formula, symmetry, functional, shear modulus [GPa], Young's modulus [GPa]
AcNbO4, I41/a, r2SCAN meta-GGA, 36, 98
Y2RhSb, Pnma, r2SCAN meta-GGA, 31, 80
CsFe2P4, I4/mmm, DFT (PBEsol), 61, 151
Ba3Sn4Ge2, Pnma, r2SCAN meta-GGA, 15, 38
CsZr3F13, R-3m, r²SCAN+rVV10, 27, 68
TiNb4Te2Se6, P63/mmc, DFT (PBEsol), 57, 140
Mn4NH3, Pm-3m, r2SCAN meta-GGA, 75, 183
La2NiRuO6, P21/c, r2SCAN meta-GGA, 53, 143
ReFePt2, I4/mmm, r2SCAN meta-GGA, 113, 297
Co2Ti3V(PO4)6, R3, r²SCAN+U, 58, 154
FeGaGe2, C2/m, r2SCAN meta-GGA, 19, 53
Fe3MoO6, R3, r²SCAN+U, 78, 208